Simulation summary

| formula | symmetry | system | functional | result |
|---|---|---|---|---|
| Al2PAs | R3m | - | DFT-PBEsol | single-crystal elastic constant C13 42.20 GPa; single-crystal elastic constant C33 153.4 GPa; single-crystal elastic constant C44 37.39 GPa |
| Ba2VNbO6 | P4/mmm | - | DFT-PBEsol | single-crystal elastic constant C13 86.99 GPa; single-crystal elastic constant C33 295.8 GPa; single-crystal elastic constant C44 108.5 GPa |
| CaMgSeTe | R3m | - | DFT-PBE | single-crystal elastic constant C13 28.98 GPa; single-crystal elastic constant C33 83.67 GPa; single-crystal elastic constant C44 28.85 GPa |
| BaTiS3 | P3m1 | - | optB88-vdW | single-crystal elastic constant C13 46.13 GPa; single-crystal elastic constant C33 85.36 GPa; single-crystal elastic constant C44 34.79 GPa |
| Ga2MoO6 | P42/mnm | - | DFT-r2SCAN | single-crystal elastic constant C13 152.3 GPa; single-crystal elastic constant C33 452.3 GPa; single-crystal elastic constant C44 102.0 GPa; Poisson's ratio (Hill) 0.296; polycrystalline longitudinal elastic wave velocity vl 7.779 km s⁻¹; isotropic aggregate VS 4.186 km s⁻¹ |
| Ag2ClI | P3m1 | - | GFN1-xTB (tight binding) | single-crystal elastic constant C13 31.28 GPa; single-crystal elastic constant C33 53.32 GPa; single-crystal elastic constant C44 4.89 GPa |
| MgCdZn2S4 | P3m1 | - | DFT-PBEsol | single-crystal elastic constant C13 45.23 GPa; single-crystal elastic constant C33 119.8 GPa; single-crystal elastic constant C44 19.50 GPa |
| WMoCSi | P3m1 | - | DFT-PBE | single-crystal elastic constant C13 184.0 GPa; single-crystal elastic constant C33 536.3 GPa; single-crystal elastic constant C44 209.6 GPa; Poisson's ratio (Hill) 0.254; polycrystalline longitudinal elastic wave velocity vl 6.776 km s⁻¹; isotropic aggregate VS 3.891 km s⁻¹ |
| HfZrN2 | P4/mmm | on the lattice of HfTiN2 | DFT-PBE | single-crystal elastic constant C13 159.7 GPa; single-crystal elastic constant C33 882.0 GPa; single-crystal elastic constant C44 129.2 GPa; Poisson's ratio (Hill) 0.284; polycrystalline longitudinal elastic wave velocity vl 7.556 km s⁻¹; isotropic aggregate VS 4.153 km s⁻¹ |
| BeCdSSe | R3m | - | DFT-PBEsol | single-crystal elastic constant C13 45.05 GPa; single-crystal elastic constant C33 144.0 GPa; single-crystal elastic constant C44 24.23 GPa; Poisson's ratio (Hill) 0.319; polycrystalline longitudinal elastic wave velocity vl 4.699 km s⁻¹; isotropic aggregate VS 2.424 km s⁻¹ |
| Ga4PAs2Sb | I-42m | - | DFT-PBEsol | single-crystal elastic constant C13 48.40 GPa; single-crystal elastic constant C33 105.8 GPa; single-crystal elastic constant C44 53.40 GPa; Poisson's ratio (Hill) 0.244; empirically estimated Vickers hardness 6.313 GPa; polycrystalline longitudinal elastic wave velocity vl 4.881 km s⁻¹ |
| SnSi9 | I-4 | - | GFN1-xTB (tight binding) | single-crystal elastic constant C13 65.11 GPa; single-crystal elastic constant C33 128.8 GPa; single-crystal elastic constant C44 54.01 GPa; Poisson's ratio (Hill) 0.284; empirically estimated Vickers hardness 6.561 GPa; polycrystalline longitudinal elastic wave velocity vl 7.275 km s⁻¹ |
| Al3P2As | P3m1 | - | DFT (LDA) | single-crystal elastic constant C13 45.30 GPa; single-crystal elastic constant C33 163.0 GPa; single-crystal elastic constant C44 39.45 GPa |
| Li2CdSnS4 | I-42m | - | PBEsol+D3 | single-crystal elastic constant C13 37.10 GPa; single-crystal elastic constant C33 46.17 GPa; single-crystal elastic constant C44 20.76 GPa; Poisson's ratio (Hill) 0.342; polycrystalline longitudinal elastic wave velocity vl 4.310 km s⁻¹; isotropic aggregate VS 2.110 km s⁻¹ |
| hexagonal NbB2 | - | - | DFT-PBEsol | single-crystal elastic constant C13 193.9 GPa; single-crystal elastic constant C33 469.8 GPa; single-crystal elastic constant C44 235.3 GPa; Poisson's ratio (Hill) 0.210; polycrystalline longitudinal elastic wave velocity vl 9.223 km s⁻¹; isotropic aggregate VS 5.585 km s⁻¹ |
| Al2TeSe | R3m | - | DFT (LDA) | single-crystal elastic constant C13 11.24 GPa; single-crystal elastic constant C33 31.04 GPa; single-crystal elastic constant C44 8.08 GPa; Poisson's ratio (Hill) 0.256 |
| B2NP | P-6m2 | - | DFT (LDA) | single-crystal elastic constant C13 4.19 GPa; single-crystal elastic constant C33 34.26 GPa; single-crystal elastic constant C44 12.16 GPa |
| Au2ScGaSe4 | P-3m1 | - | r2SCAN+D3(BJ) | single-crystal elastic constant C13 47.53 GPa; single-crystal elastic constant C33 256.7 GPa; single-crystal elastic constant C44 3.28 GPa; Poisson's ratio (Hill) 0.389; polycrystalline longitudinal elastic wave velocity vl 3.444 km s⁻¹; isotropic aggregate VS 1.467 km s⁻¹ |
| ZnInPS | R3m | - | DFT-PBEsol | single-crystal elastic constant C13 40.21 GPa; single-crystal elastic constant C33 128.2 GPa; single-crystal elastic constant C44 27.16 GPa |
| Pb2SnTiO6 | P4mm | - | DFT-PBE | single-crystal elastic constant C13 53.26 GPa; single-crystal elastic constant C33 52.46 GPa; single-crystal elastic constant C44 17.27 GPa; Poisson's ratio (Hill) 0.316; polycrystalline longitudinal elastic wave velocity vl 3.800 km s⁻¹; isotropic aggregate VS 1.972 km s⁻¹ |
| BeZn3S4 | P3m1 | - | DFT-PBEsol | single-crystal elastic constant C13 47.70 GPa; single-crystal elastic constant C33 169.5 GPa; single-crystal elastic constant C44 32.13 GPa |
| InAlO3 | R3c | - | DFT-PBEsol | single-crystal elastic constant C13 92.35 GPa; single-crystal elastic constant C33 250.9 GPa; single-crystal elastic constant C44 93.60 GPa |
| SI2 | P42/mnm | on the lattice of SeI2 | DFT (LDA) | single-crystal elastic constant C13 1.26 GPa; single-crystal elastic constant C33 51.82 GPa; single-crystal elastic constant C44 0.64 GPa; Poisson's ratio (Hill) 0.290 |
| Al4P2AsSb | R3m | - | DFT-PBE | single-crystal elastic constant C13 34.02 GPa; single-crystal elastic constant C33 138.5 GPa; single-crystal elastic constant C44 34.03 GPa; Poisson's ratio (Hill) 0.257; empirically estimated Vickers hardness 5.914 GPa; polycrystalline longitudinal elastic wave velocity vl 6.101 km s⁻¹ |
| In2Te5 | I4/m | - | DFT-PBE | single-crystal elastic constant C13 5.66 GPa; single-crystal elastic constant C33 43.41 GPa; single-crystal elastic constant C44 8.03 GPa; Poisson's ratio (Hill) 0.151; polycrystalline longitudinal elastic wave velocity vl 2.155 km s⁻¹; isotropic aggregate VS 1.382 km s⁻¹ |
| Hg2SSe | R-3m | - | DFT-PBE | single-crystal elastic constant C13 48.27 GPa; single-crystal elastic constant C33 88.32 GPa; single-crystal elastic constant C44 15.12 GPa; Poisson's ratio (Hill) 0.375; polycrystalline longitudinal elastic wave velocity vl 3.016 km s⁻¹; isotropic aggregate VS 1.347 km s⁻¹ |
| ScGa2Al3N6 | P3m1 | - | DFT-r2SCAN | single-crystal elastic constant C13 106.8 GPa; single-crystal elastic constant C33 354.8 GPa; single-crystal elastic constant C44 68.55 GPa; Poisson's ratio (Hill) 0.290; polycrystalline longitudinal elastic wave velocity vl 8.624 km s⁻¹; isotropic aggregate VS 4.693 km s⁻¹ |
| YSi2TaO8 | I-4m2 | - | DFT-PBE | single-crystal elastic constant C13 129.4 GPa; single-crystal elastic constant C33 460.4 GPa; single-crystal elastic constant C44 90.19 GPa; Poisson's ratio (Hill) 0.295; polycrystalline longitudinal elastic wave velocity vl 7.652 km s⁻¹; isotropic aggregate VS 4.123 km s⁻¹ |
| AgSbS2 | R3m | - | DFT-PBE | single-crystal elastic constant C13 46.04 GPa; single-crystal elastic constant C33 124.3 GPa; single-crystal elastic constant C44 8.97 GPa; Poisson's ratio (Hill) 0.374; polycrystalline longitudinal elastic wave velocity vl 3.890 km s⁻¹; isotropic aggregate VS 1.744 km s⁻¹ |
| In4P3As | I-42m | - | DFT (LDA) | single-crystal elastic constant C13 53.78 GPa; single-crystal elastic constant C33 96.23 GPa; single-crystal elastic constant C44 43.23 GPa; Poisson's ratio (Hill) 0.294; empirically estimated Vickers hardness 4.916 GPa; polycrystalline longitudinal elastic wave velocity vl 4.676 km s⁻¹ |
| In2AlP2As | P3m1 | - | DFT-PBE | single-crystal elastic constant C13 33.04 GPa; single-crystal elastic constant C33 123.2 GPa; single-crystal elastic constant C44 29.30 GPa |
| Zn3SeTe2 | P3m1 | - | AM05 | single-crystal elastic constant C13 29.02 GPa; single-crystal elastic constant C33 97.21 GPa; single-crystal elastic constant C44 22.25 GPa; Poisson's ratio (Hill) 0.288; polycrystalline longitudinal elastic wave velocity vl 3.908 km s⁻¹; isotropic aggregate VS 2.133 km s⁻¹ |